Computed values

According to G0W0@ωB97X-D3(BJ)//ωB97X-D3(BJ), gaseous Ir(acac)2 (name: bis(acetylacetonato)iridium) (remark: not checked against measurements) has an ionization energy of occupied level 7, counted from the highest, degenerate levels grouped of 8.9 eV, an ionization energy of occupied level 8, counted from the highest, degenerate levels grouped of 9.5 eV, an ionization energy of occupied level 9, counted from the highest, degenerate levels grouped of 10.1 eV, an ionization energy of occupied level 10, counted from the highest, degenerate levels grouped of 11.0 eV, an ionization energy of occupied level 11, counted from the highest, degenerate levels grouped of 12.2 eV and an ionization energy of occupied level 12, counted from the highest, degenerate levels grouped of 12.4 eV.
At the G0W0@ωB97X-D3(BJ)//ωB97X-D3(BJ) level, gaseous TiCl3(OEt) (name: trichloro(ethoxo)titanium) (remark: not checked against measurements) shows an ionization energy of occupied level 7, counted from the highest, degenerate levels grouped of 13.4 eV, an ionization energy of occupied level 8, counted from the highest, degenerate levels grouped of 14.2 eV, an ionization energy of occupied level 9, counted from the highest, degenerate levels grouped of 14.4 eV, an ionization energy of occupied level 10, counted from the highest, degenerate levels grouped of 15.5 eV, an ionization energy of occupied level 11, counted from the highest, degenerate levels grouped of 17.0 eV and an ionization energy of occupied level 12, counted from the highest, degenerate levels grouped of 17.1 eV.